Calculated properties

At the DFT-r2SCAN level, the (1-11) surface of Ba8Sr7Bi8In8TiO48 (space group P1) shows a surface energy of 0.92 J/m².